Simulation summary

| compound | space group | method | remark | total magnetic moment per atom [μB per atom] |
|---|---|---|---|---|
| N6Sc5Y | C2/m | r²SCAN | - | 0.00 |
| Fe2Rh3RuSn2 | Pn-3m | r²SCAN | - | 1.04 |
| CdNb2P2S2Ta | P-6m2 | r²SCAN | - | 0.00 |
| 1T-S2Zr | - | r²SCAN | - | 0.00 |
| C4TaZr3 | Cmmm | r²SCAN | - | 0.00 |
| Li2SrO2 | P-3m1 | r2SCAN+rVV10 | - | 0.00 |
| AuBa3I5 | P-6m2 | r2SCAN+rVV10 | - | 0.00 |
| CuInNd2S5 | Pnma | r²SCAN | 4f moments left out | 0.00 |
| Cu3HgSe4 | P-43m | r²SCAN | - | 0.00 |
| LuTe3 | P-1 | r2SCAN+D4 | - | 0.00 |
| Gd3H8Lu4O8Sc | P-4m2 | r²SCAN | - | 0.00 |
| Ba4PoS3 | C2/m | r2SCAN+rVV10 | - | 0.00 |
| Ir2Ga2Al | I4/mmm | r²SCAN | the magnetic order is undecided | 0.16 |
| NiIn6Hf(BO3)8 | R-3 | r²SCAN | the magnetic order is undecided | 0.05 |
| Nb2Ni5Si3P3S2 | P3m1 | r²SCAN | - | 0.00 |
| O3SSi2 | C2/m | r2SCAN+rVV10 | - | 0.00 |
| Cu2O11Ti5 | P1 | r2SCAN+U | - | 0.00 |
| As5Zr4 | P-3m1 | r²SCAN | - | 0.00 |
| OSeZr | P4/nmm | r2SCAN+rVV10 | - | 0.00 |
| Ag2SnCl4 | Fmm2 | r2SCAN+rVV10 | - | 0.00 |
| Li2V7Si4S16 | Pm | r2SCAN+rVV10 | the magnetic order is undecided | 0.10 |
| Se3Si4Te5 | I-4c2 | r²SCAN | - | 0.00 |
| Ni3Si2 | Pnma | r²SCAN | - | 0.00 |
| Mo2GeSi3 | P4mm | r²SCAN | - | 0.00 |